Simulation summary

Ga2TeS (P63mc), at 4 GPa
functional: PET-OMat-S+D3(BJ) (machine-learned potential)
remark: without LO-TO splitting
highest Γ-point phonon frequency: 325 cm⁻¹

Ti2Ni2Si (Immm)
functional: PET-OMat-S (machine-learned potential)
remark: without LO-TO splitting
highest Γ-point phonon frequency: 450 cm⁻¹

BiBaAs (P21/m)
functional: SevenNet-0 (machine-learned potential)
remark: doubtful; without LO-TO splitting
highest Γ-point phonon frequency: 160 cm⁻¹

TiFe2Co2Au (Imm2), +2% biaxial strain in the (001) plane, other dimensions held
functional: GGA-PBEsol
remark: doubtful; without LO-TO splitting
highest Γ-point phonon frequency: 333 cm⁻¹

GaAsO4 (I41/amd)
functional: SevenNet-0 (machine-learned potential)
remark: without LO-TO splitting
highest Γ-point phonon frequency: 861 cm⁻¹

Sc2HgSe2Te2 (C2), fixed HgGa2Se2Te2 cell
functional: r2SCAN meta-GGA
remark: without LO-TO splitting
highest Γ-point phonon frequency: 306 cm⁻¹

ZnCuAgSiTe4 (I-4)
functional: r2SCAN meta-GGA
remark: without LO-TO splitting
highest Γ-point phonon frequency: 340 cm⁻¹

vanadium pentafluoride (Cc), at 1.5 GPa
functional: r²SCAN+D3(BJ)
remark: without LO-TO splitting
highest Γ-point phonon frequency: 847 cm⁻¹